Calculated properties

TiP2O7 (P21/c); r²SCAN + SOC; spin-orbit-induced spin splitting in the valence band: 0.00 meV; valence-band linear Rashba/Dresselhaus spin-splitting coefficient: 0.00 eV Å; conduction-band spin splitting: 0.00 meV; k-linear conduction-band spin-splitting coefficient: 0.00 eV Å
C3H5N5O (P2_1/c); r²SCAN + SOC; spin-orbit-induced spin splitting in the valence band: 0.00 meV; valence-band linear Rashba/Dresselhaus spin-splitting coefficient: 0.00 eV Å; conduction-band spin splitting: 0.00 meV; k-linear conduction-band spin-splitting coefficient: 0.00 eV Å
GaMgON (Pca2_1); r²SCAN + SOC; spin-orbit-induced spin splitting in the valence band: 0.00 meV; conduction-band spin splitting: 0.00 meV
BiLiRb2F6 (Fm-3m); r²SCAN + SOC; spin-orbit-induced spin splitting in the valence band: 0.00 meV; valence-band linear Rashba/Dresselhaus spin-splitting coefficient: 0.00 eV Å; conduction-band spin splitting: 0.00 meV; k-linear conduction-band spin-splitting coefficient: 0.00 eV Å
Bi3Ag2NaS6 (C2/m); r²SCAN + SOC; spin-orbit-induced spin splitting in the valence band: 0.00 meV; valence-band linear Rashba/Dresselhaus spin-splitting coefficient: 0.00 eV Å; conduction-band spin splitting: 0.00 meV; k-linear conduction-band spin-splitting coefficient: 0.00 eV Å
C7H9N3O2 (P-1); r²SCAN + SOC; spin-orbit-induced spin splitting in the valence band: 0.00 meV; valence-band linear Rashba/Dresselhaus spin-splitting coefficient: 0.00 eV Å; conduction-band spin splitting: 0.00 meV; k-linear conduction-band spin-splitting coefficient: 0.00 eV Å
C8H7Br2NO (P2_1/c); r²SCAN + SOC; spin-orbit-induced spin splitting in the valence band: 0.00 meV; valence-band linear Rashba/Dresselhaus spin-splitting coefficient: 0.00 eV Å; conduction-band spin splitting: 0.00 meV; k-linear conduction-band spin-splitting coefficient: 0.00 eV Å
scandium vanadate (P2/c); r²SCAN + SOC; spin-orbit-induced spin splitting in the valence band: 0.00 meV; valence-band linear Rashba/Dresselhaus spin-splitting coefficient: 0.00 eV Å; conduction-band spin splitting: 0.00 meV; k-linear conduction-band spin-splitting coefficient: 0.00 eV Å
AuAg2TlF8 (P-1); r²SCAN + SOC; spin-orbit-induced spin splitting in the valence band: 0.00 meV; valence-band linear Rashba/Dresselhaus spin-splitting coefficient: 0.00 eV Å; conduction-band spin splitting: 0.00 meV; k-linear conduction-band spin-splitting coefficient: 0.00 eV Å
RbSb2 (C2/m); r²SCAN + SOC; spin-orbit-induced spin splitting in the valence band: 0.00 meV; valence-band linear Rashba/Dresselhaus spin-splitting coefficient: 0.00 eV Å; conduction-band spin splitting: 0.00 meV; k-linear conduction-band spin-splitting coefficient: 0.00 eV Å
ReKCs4O6 (C2/m); r²SCAN + SOC; spin-orbit-induced spin splitting in the valence band: 0.00 meV; valence-band linear Rashba/Dresselhaus spin-splitting coefficient: 0.00 eV Å; conduction-band spin splitting: 0.00 meV; k-linear conduction-band spin-splitting coefficient: 0.00 eV Å
AgMg2F5 (Cmcm); r²SCAN + SOC; spin-orbit-induced spin splitting in the valence band: 0.00 meV; valence-band linear Rashba/Dresselhaus spin-splitting coefficient: 0.00 eV Å; conduction-band spin splitting: 0.00 meV; k-linear conduction-band spin-splitting coefficient: 0.00 eV Å
C14H10Hg2S2 (P-1); r²SCAN + SOC; spin-orbit-induced spin splitting in the valence band: 0.00 meV; valence-band linear Rashba/Dresselhaus spin-splitting coefficient: 0.00 eV Å; conduction-band spin splitting: 0.00 meV; k-linear conduction-band spin-splitting coefficient: 0.00 eV Å
NaIBr3 (P-1); r²SCAN + SOC; spin-orbit-induced spin splitting in the valence band: 0.00 meV; valence-band linear Rashba/Dresselhaus spin-splitting coefficient: 0.00 eV Å; conduction-band spin splitting: 0.00 meV; k-linear conduction-band spin-splitting coefficient: 0.00 eV Å
BP2H5 (P1); r²SCAN + SOC; spin-orbit-induced spin splitting in the valence band: 0.00 meV; conduction-band spin splitting: 8 meV
AuSrNaSe2 (P2/c); r²SCAN + SOC; spin-orbit-induced spin splitting in the valence band: 0.00 meV; valence-band linear Rashba/Dresselhaus spin-splitting coefficient: 0.00 eV Å; conduction-band spin splitting: 0.00 meV; k-linear conduction-band spin-splitting coefficient: 0.00 eV Å
C20H16N2O (P-1); r²SCAN + SOC; spin-orbit-induced spin splitting in the valence band: 0.00 meV; valence-band linear Rashba/Dresselhaus spin-splitting coefficient: 0.00 eV Å; conduction-band spin splitting: 0.00 meV; k-linear conduction-band spin-splitting coefficient: 0.00 eV Å
(C3H5ON2)(NO3) (Cc); r²SCAN + SOC; spin-orbit-induced spin splitting in the valence band: 2 meV; conduction-band spin splitting: 0.00 meV
Rh2NiNa2Se6 (C2/m); r²SCAN + SOC; spin-orbit-induced spin splitting in the valence band: 0.00 meV; valence-band linear Rashba/Dresselhaus spin-splitting coefficient: 0.00 eV Å; conduction-band spin splitting: 0.00 meV; k-linear conduction-band spin-splitting coefficient: 0.00 eV Å
SnHgAg2Te2S2 (C2); r²SCAN + SOC; spin-orbit-induced spin splitting in the valence band: 47 meV; conduction-band spin splitting: 39 meV; k-linear conduction-band spin-splitting coefficient: 1.7 eV Å
GaYO3 (C2/c); r²SCAN + SOC; spin-orbit-induced spin splitting in the valence band: 0.00 meV; valence-band linear Rashba/Dresselhaus spin-splitting coefficient: 0.00 eV Å; conduction-band spin splitting: 0.00 meV; k-linear conduction-band spin-splitting coefficient: 0.00 eV Å
Pa2Pb3Se8 (C2/m); r²SCAN + SOC; spin-orbit-induced spin splitting in the valence band: 0.00 meV; valence-band linear Rashba/Dresselhaus spin-splitting coefficient: 0.00 eV Å; conduction-band spin splitting: 0.00 meV; k-linear conduction-band spin-splitting coefficient: 0.00 eV Å
Sr2S2O7 (Cm); r²SCAN + SOC; spin-orbit-induced spin splitting in the valence band: 1 meV; conduction-band spin splitting: 0.00 meV
Cs2SF6 (P-3m1); r²SCAN + SOC; spin-orbit-induced spin splitting in the valence band: 0.00 meV; valence-band linear Rashba/Dresselhaus spin-splitting coefficient: 0.00 eV Å; conduction-band spin splitting: 0.00 meV; k-linear conduction-band spin-splitting coefficient: 0.00 eV Å
C6H8N2O (P21/c); r²SCAN + SOC; spin-orbit-induced spin splitting in the valence band: 0.00 meV; valence-band linear Rashba/Dresselhaus spin-splitting coefficient: 0.00 eV Å; conduction-band spin splitting: 0.00 meV; k-linear conduction-band spin-splitting coefficient: 0.00 eV Å
Ge5F12 (P2_1/c); r²SCAN + SOC; spin-orbit-induced spin splitting in the valence band: 0.00 meV; valence-band linear Rashba/Dresselhaus spin-splitting coefficient: 0.00 eV Å; conduction-band spin splitting: 0.00 meV; k-linear conduction-band spin-splitting coefficient: 0.00 eV Å
NaZn2HP2O8 (P-1); r²SCAN + SOC; spin-orbit-induced spin splitting in the valence band: 0.00 meV; valence-band linear Rashba/Dresselhaus spin-splitting coefficient: 0.00 eV Å; conduction-band spin splitting: 0.00 meV; k-linear conduction-band spin-splitting coefficient: 0.00 eV Å
C12H28N2O4Pd (P-1); r²SCAN + SOC; spin-orbit-induced spin splitting in the valence band: 0.00 meV; valence-band linear Rashba/Dresselhaus spin-splitting coefficient: 0.00 eV Å; conduction-band spin splitting: 0.00 meV; k-linear conduction-band spin-splitting coefficient: 0.00 eV Å
C14H22O8P2S2 (P-1); r²SCAN + SOC; spin-orbit-induced spin splitting in the valence band: 0.00 meV; valence-band linear Rashba/Dresselhaus spin-splitting coefficient: 0.00 eV Å; conduction-band spin splitting: 0.00 meV; k-linear conduction-band spin-splitting coefficient: 0.00 eV Å
Cs2CdFeC6N6 (Fm-3m); r²SCAN + SOC; spin-orbit-induced spin splitting in the valence band: 0.00 meV; valence-band linear Rashba/Dresselhaus spin-splitting coefficient: 0.00 eV Å; conduction-band spin splitting: 0.00 meV; k-linear conduction-band spin-splitting coefficient: 0.00 eV Å
GaAgSiS4 (I-4); r²SCAN + SOC; spin-orbit-induced spin splitting in the valence band: 33 meV; conduction-band spin splitting: 0.00 meV
C2O2Cl4 (P21/c); r²SCAN + SOC; spin-orbit-induced spin splitting in the valence band: 0.00 meV; valence-band linear Rashba/Dresselhaus spin-splitting coefficient: 0.00 eV Å; conduction-band spin splitting: 0.00 meV; k-linear conduction-band spin-splitting coefficient: 0.00 eV Å